Computed values

PdPtCu2O4 (P2/m) (-3% uniaxial strain along [001]) was studied in WC, where its average DOS within approximately ±0.2 eV of the Fermi level equals 0.653 states/eV per atom.